Calculated properties

At the LDA (VWN) level, Ca4PTe2Cl (space group I4/mmm) (remark: doubtful) shows an effective mass of electrons of 0.37 m_e.
According to PBEsol, CaYSeS (space group R3m) (applied [0001]–[1-100] shear of +2.4%) has a N(E) within ~0.2 eV of EF of 0.343 states/eV per atom, a Fermi velocity averaged over the Fermi surface of 6.345 10⁵ m/s, a strain energy of 2.613 meV atom⁻¹ and a shear stress of 1.566 GPa.
At the PET-MAD-S 1.6 (machine-learned potential) level, InGa5PBi5 (space group P3m1) shows an E_f of -0.02 eV/atom.
At the HSE06 level, intermetallic BaCaCu (space group P4/nmm) (constrained to the BaCaZn lattice) shows a N(E) within ~0.2 eV of EF of 0.825 states/eV per atom.
According to r2SCAN, Li2MgSnSe2Te2 (space group C2) has a ρ of 4.090 g/cm³, an average nearest-neighbor distance of 2.599 Å, a length of lattice vector a of 13.79 Å, a unit cell dimension b of 6.111 Å, a cell length c of 6.081 Å and an angle β between the conventional lattice vectors a and c of 115.4 degrees.
At the CHGNet 0.3.0 (machine-learned potential) level, ordered Ba0.5Sr0.5HfO3 (space group R3) shows an atomic volume of 15.6 Å^3/atom.
At the PET-OMAD-S (machine-learned potential) level, BeHg2Cd2S5 (beryllium mercury cadmium sulfide) (space group Imm2) shows a bulk modulus K of 64 GPa.
At the r2SCAN level, CaBiBO4 (space group C2/m) shows a static k value of 19.9.